Calculated properties

a-InGaZnO4 obtained at a quenching rate of 3 K ps⁻¹, In atom (bonded to 5 O; 3.76 Å from the defect) at an O vacancy (charge +2; the missing O was bonded to 2 Ga and 2 Zn; nearest metals Ga at 2.1 Å, Zn at 2.2 Å, Zn at 2.3 Å, Ga at 2.3 Å and In at 3.4 Å) by r²SCAN (remark: such values missed their lab check, which had only other elements; a learned potential made the glass) -> ¹¹⁵In nuclear quadrupole coupling constant (C_Q) -277 MHz, electric field gradient asymmetry parameter 0.57
amorphous phase of In-Ga-Zn-O with 10:1:1 cation stoichiometry, In atom (with a share of the trapped electrons; neighbours O at 2.16, 2.23, 2.33 and 2.64 Å; nearest metal In at 3.03 Å; 3.27 Å from the defect) at an O vacancy holding one H (charge -1; as H on metal; the missing O was bonded to 2 In and 1 Ga; nearest metals Ga at 2.0 Å, In at 2.7 Å, In at 3.0 Å, In at 3.1 Å and In at 3.4 Å) by LAK on r2SCAN geometries (remark: such values missed their lab check, which had only other elements; a learned potential made the glass; it may ionize in a larger cell; metals trap two of the electrons, and in HSE06 such forms are almost never as stable as charge +1; includes a lasting rearrangement of the glass) -> ¹¹⁵In nuclear quadrupole coupling constant (C_Q) -192 MHz, electric field gradient asymmetry parameter 0.34